We ran BLYP on c-boron nitride and found that its effective mass of electrons is 0.40 mₑ.